Simulation summary

a-SiO$_{2}$ surface at a coverage of 4.1 OH/nm², loss peak (mostly the O-H stretch of OH bonded to Si; the higher in wavenumber of 2 such) in the infrared difference spectrum (after less before, reacting groups only, field normal to the surface, 20 cm-1 line width) of the step O-H* + SiCl4 → O-SiCl3* + HCl, slab model with a cell area of 1.5 nm² by r2SCAN+rVV10 (remark: such values missed their lab check in r2SCAN+rVV10; one small patch, and a learned potential made the glass; the product may have lower forms) => harmonic wavenumber 3861 cm-1
monoclinic hafnium oxide (P2$_{1}$/c, no. 14), substitutional Nb impurity at the Hf site adjacent to a H interstitial defect, charge +1, C1 symmetry, local vibrational mode: the 2nd highest of 2, a bend or wag of H across its bond to O by PBEsol at r2SCAN's lattice => harmonic wavenumber 924 cm-1
OH/H-terminated Ge(100)-(2×1) (one of each per dimer, all OH on the same side of the dimer row), band of the bend of GeH bonded to three Ge (the lower in wavenumber of 2 such; one mode per cell) at the reacting site after the step O-H* + Hf(NMe2)4 → O-Hf(NMe2)3* + HNMe2, slab model with a cell area of 1.3 nm² by r2SCAN+rVV10 (remark: the product may have lower forms) => harmonic wavenumber 537 cm-1, harmonic wavenumber with D in place of H 383 cm-1
hydroxylated MgO(111), with 13.1 bridging OH per nm², band of the symmetric Mo-O stretch of O bonded to Mo (one mode per cell) at the reacting site after the step O-H* + MoO2Cl2 → O-MoO2Cl* + HCl, slab model with a cell area of 0.9 nm² by rev-vdW-DF2 (remark: such values missed their lab check in r2SCAN+rVV10; the product may have lower forms) => harmonic wavenumber 943 cm-1
IGZO (InGaZnO$_{4}$) (P2/m, no. 10), substitutional Si impurity at the Ga site adjacent to a substitutional Si impurity at the Ga site, Ga and Zn ordered in rows, charge +2, Ci but nearly C2h symmetry, local vibrational mode: the highest of 8 by PBEsol at r2SCAN's lattice (remark: its lab check passed, but had no case like this) => harmonic wavenumber 908 cm-1
diamond cubic silicon (Fd$\bar{3}$m, no. 227), substitutional Au dopant adjacent to an O interstitial defect, charge -1, Cs symmetry, local vibrational mode: the 2nd highest of 2, mostly of atoms other than the defect's O by HSE06 at r2SCAN's lattice => harmonic wavenumber (64-site cell, one k-point) 609 cm-1
wurtzite aluminum nitride, vacant Al site adjacent to a H interstitial defect, charge -2, Cs symmetry, local vibrational mode: the 3rd highest of 3, a bend or wag of H across its bond to N by RPBE at r2SCAN's lattice => harmonic wavenumber 973 cm-1
hydroxylated α-Al2O3(0001), with 15.3 bridging OH per nm², band of the antisymmetric Si-H stretch of SiH3 bonded to O (2 modes per cell) at the reacting site after the step O-H* + SiH3(NSi2H6) → O-SiH3* + disilazane, 1.4 nm² cell by DFT (PBEsol) (remark: such values missed their lab check in r2SCAN+rVV10; the product may have lower forms) => harmonic wavenumber (intensity-weighted mean) 2102 cm-1
gaseous SeOCl⁺, singlet, cation of: chlorooxoselenium by ωB97X-D3(BJ) => harmonic wavenumber (mode 1 of 3 in ascending order) 291 cm-1, harmonic wavenumber (mode 2 of 3 in ascending order) 509 cm-1, harmonic wavenumber (mode 3 of 3 in ascending order) 1124 cm-1
4H-SiC (P63mc), N on C's site next to interstitial N, 4H polytype, charge 0, Cs symmetry, local vibrational mode: the 3rd highest of 5 by PBEsol at r2SCAN's lattice => harmonic wavenumber 995 cm-1
CuAu-I ordered InGaAs2 (P-4m2), O on As's site, In and Ga in alternate (001) planes (the real alloy is mostly random), charge +1, Cs symmetry, local vibrational mode: the 2nd highest of 2 by RPBE at r2SCAN's lattice => harmonic wavenumber (64-site cell, one k-point) 381 cm-1
wurtzite GaN (P63mc), Li on Ga's site next to interstitial H, charge -1, C3v symmetry, local vibrational mode: the highest of 6, mainly a stretch of N-H by PBEsol at r2SCAN's lattice => harmonic wavenumber 3430 cm-1
β-Si3N4 (P63/m), C on Si's site next to Ge on Si's site, charge 0, Cs symmetry, local vibrational mode: the highest of 4, mostly of atoms other than the defect's C, in a phonon gap by RPBE at r2SCAN's lattice (remark: its lab check passed, but had no case like this) => harmonic wavenumber 815 cm-1
gaseous Al(O)H⁻, doublet, anion of: hydridooxoaluminium by ωB97X-D3(BJ) => harmonic wavenumber (mode 1 of 3 in ascending order) 561 cm-1, harmonic wavenumber (mode 2 of 3 in ascending order) 978 cm-1, harmonic wavenumber (mode 3 of 3 in ascending order) 1554 cm-1
gaseous SeOBr2⁺, doublet, cation of: dibromooxoselenium by ωB97X-D3(BJ) => harmonic wavenumber (mode 1 of 6 in ascending order) 104 cm-1, harmonic wavenumber (mode 2 of 6 in ascending order) 130 cm-1, harmonic wavenumber (mode 3 of 6 in ascending order) 209 cm-1, harmonic wavenumber (mode 4 of 6 in ascending order) 312 cm-1, harmonic wavenumber (mode 5 of 6 in ascending order) 337 cm-1, harmonic wavenumber (mode 6 of 6 in ascending order) 718 cm-1
gaseous HCOCl, name: formyl chloride by ωB97X-D3(BJ) => harmonic wavenumber (mode 1 of 6 in ascending order) 474 cm-1, harmonic wavenumber (mode 2 of 6 in ascending order) 768 cm-1, harmonic wavenumber (mode 3 of 6 in ascending order) 972 cm-1, harmonic wavenumber (mode 4 of 6 in ascending order) 1348 cm-1, harmonic wavenumber (mode 5 of 6 in ascending order) 1873 cm-1, harmonic wavenumber (mode 6 of 6 in ascending order) 3086 cm-1
gaseous AlFBr⁻, singlet, anion of: bromofluoroaluminium by ωB97X-D3(BJ) => harmonic wavenumber (mode 1 of 3 in ascending order) 157 cm-1, harmonic wavenumber (mode 2 of 3 in ascending order) 273 cm-1, harmonic wavenumber (mode 3 of 3 in ascending order) 674 cm-1
hafnium silicate (HfSiO$_{4}$) (I4$_{1}$/amd, no. 141), substitutional B impurity at the Si site adjacent to a substitutional F impurity at the O site, charge 0, Cs symmetry, local vibrational mode: the highest of 3 by r2SCAN meta-GGA (remark: its lab check passed, but had no case like this) => harmonic wavenumber 1215 cm-1, harmonic wavenumber (¹⁰B in place of ¹¹B at the defect's B) 1256 cm-1, harmonic wavenumber (¹⁸O in place of ¹⁶O at an O 1.39 Å from the defect's B) 1208 cm-1
gaseous TiFCl, name: chlorofluorotitanium by ωB97X-D3(BJ) => harmonic wavenumber (mode 1 of 3 in ascending order) 80 cm-1, harmonic wavenumber (mode 2 of 3 in ascending order) 406 cm-1, harmonic wavenumber (mode 3 of 3 in ascending order) 684 cm-1
gaseous SiHBr⁺, doublet, cation of: bromosilylene by ωB97X-D3(BJ) => harmonic wavenumber (mode 1 of 3 in ascending order) 533 cm-1, harmonic wavenumber (mode 2 of 3 in ascending order) 642 cm-1, harmonic wavenumber (mode 3 of 3 in ascending order) 2132 cm-1
gaseous CF2I⁻, singlet, anion of: difluoroiodomethyl radical by ωB97X-D3(BJ) => harmonic wavenumber (mode 1 of 6 in ascending order) 75 cm-1, harmonic wavenumber (mode 2 of 6 in ascending order) 145 cm-1, harmonic wavenumber (mode 3 of 6 in ascending order) 301 cm-1, harmonic wavenumber (mode 4 of 6 in ascending order) 640 cm-1, harmonic wavenumber (mode 5 of 6 in ascending order) 1025 cm-1, harmonic wavenumber (mode 6 of 6 in ascending order) 1128 cm-1
gaseous IrO2⁻, singlet, anion of: iridium dioxide by ωB97X-D3(BJ) => harmonic wavenumber (mode 1 of 4 in ascending order) 95 cm-1, harmonic wavenumber (mode 2 of 4 in ascending order) 96 cm-1, harmonic wavenumber (mode 3 of 4 in ascending order) 990 cm-1, harmonic wavenumber (mode 4 of 4 in ascending order) 1041 cm-1
gaseous CoOI⁺, quartet, rearranged, cation of: iodooxocobalt by ωB97X-D3(BJ) => harmonic wavenumber (mode 1 of 3 in ascending order) 168 cm-1, harmonic wavenumber (mode 2 of 3 in ascending order) 576 cm-1, harmonic wavenumber (mode 3 of 3 in ascending order) 660 cm-1
gaseous BHCl2, name: dichloroborane by ωB97X-D3(BJ) => harmonic wavenumber (mode 1 of 6 in ascending order) 293 cm-1, harmonic wavenumber (mode 2 of 6 in ascending order) 754 cm-1, harmonic wavenumber (mode 3 of 6 in ascending order) 800 cm-1, harmonic wavenumber (mode 4 of 6 in ascending order) 918 cm-1, harmonic wavenumber (mode 5 of 6 in ascending order) 1114 cm-1, harmonic wavenumber (mode 6 of 6 in ascending order) 2717 cm-1